{"compound": "ordered InAs₀.₅Sb₀.₅", "space_group": "P4̄m2", "method": "DFT (r2SCAN)", "K_0 [GPa]": 50}
{"compound": "Sb4Se3Te3", "system": "sheet", "method": "HSE06@PBE", "remark": "doubtful", "E_vac − E_CBM [eV]": 4.1}
{"compound": "Ag₂Cu₃InSn₂", "space_group": "Pm", "method": "PET-MAD-S 1.6 (machine-learned potential)", "mean atomic volume [Å^3/atom]": 18}
{"compound": "Y2TaNbO8", "space_group": "P-4m2", "system": "-0.5% biaxial strain in the (100) plane", "method": "DFT (PBEsol)", "total energy per atom referenced to zero strain [meV atom⁻¹]": 0.888, "average in-plane stress (tensile positive) [GPa]": -1.639}
{"compound": "Sn₂NF₄Cl", "space_group": "Pmmm", "method": "PET-MAD-S 1.6 (machine-learned potential)", "enthalpy of formation [eV per atom]": -1.3}
{"compound": "Si₃NbSe₈", "space_group": "Pm3̄m", "system": "pressure: 4.5 GPa", "method": "PET-OMat-S (machine-learned potential)", "mean atomic volume [Å^3/atom]": 21}
{"compound": "YbReMnSb₂", "space_group": "P3m1", "system": "pressure: 1 GPa", "method": "MS2", "remark": "4f moments left out", "net magnetic moment μ [Bohr magnetons per atom]": 0.6}
{"compound": "InVSe₄", "space_group": "Cmmm", "system": "pressure: 5 GPa", "method": "DFT (LDA)", "near-Fermi-level density of states (DOS, window half-width ≈ 0.2 eV) [states/eV per atom]": 0.639, "spin polarization near E_F [%]": 44.48, "highest spin magnetic moment among all atomic sites [Bohr magnetons]": 0.658}
{"compound": "rock-salt SrS", "space_group": "Fm-3m", "method": "DFT (PBE)", "VRH shear modulus G [GPa]": 32.23, "modulus of elasticity (Hill average) [GPa]": 79.22, "C11 [GPa]": 108.0, "C12 [GPa]": 19.15, "C44 [GPa]": 25.95}
{"compound": "ordered SrZr₀.₅Hf₀.₅O₃", "space_group": "P4/mcc", "method": "DFT (LDA)", "electron effective mass [m_e]": 0.65}
{"compound": "ordered AlSb₀.₆As₀.₄", "space_group": "I4̄m2", "method": "PET-OMat-S (machine-learned potential)", "remark": "without LO-TO splitting", "highest optical phonon frequency at Γ [1/cm]": 348}
{"compound": "BaAlSiH", "space_group": "P3m1", "method": "vdW-DF-cx", "C33 [GPa]": 63.58, "C44 [GPa]": 44.37, "isotropic Poisson ratio (VRH)": 0.186, "longitudinal sound velocity v_l (polycrystalline) [km s⁻¹]": 5.227, "transverse wave speed c_T in a polycrystalline solid [km s⁻¹]": 3.246, "θ_D from the mean sound velocity [K]": 387.8}